First-principles data

When a film, in (0001) orientation, of Co (roughly 12 angstroms thick) is calculated with DFT-PBEsol, the D(E) averaged from about 0.2 eV below to about 0.2 eV above E_F is 0.842 states/eV per atom, the spin polarization around the Fermi energy is -62.50 % and the max. atomic spin moment m_s is 1.741 μ_B.
We ran DFT (r2SCAN) on Bi_S (site 2 of 2) in ordered ZnS0.5Se0.5 (space group No. 160) (substitution level 1/8) and found that its substitution energy is 3.67 eV.
We ran PW91 on the (100) face of C54-Si2Ti (4.8 Å slab) and found that its electron work function is 3.93 eV. Experimentally, Si2Ti (Fddd) has a work function of 4 eV (approximate mid-value of reported values).
When the (100) face of matlockite-type BrFSr (6.3 Å slab) is calculated with PBE0@PBE, the calculated energy band gap is 5.51 eV.
When the (110) face of Hf2IMgN3 (space group No. 123) (4.5 Å slab) is calculated with DFT-PBE, the calculated energy band gap is 1.29 eV.
We ran DFT (LDA) on a sheet of Sb2Te3 (space group Pnma) (1 layer) and found that its VBM depth below vacuum is 5.06 eV.
When CdISb3Zn (space group No. 9) is calculated with DFT (LDA), the bulk modulus K is 34 GPa.
When LuAu2In (space group Fm-3m) is calculated with TPSS, the D(E) averaged from about 0.4 eV below to about 0.4 eV above E_F is 0.348 states/eV per atom.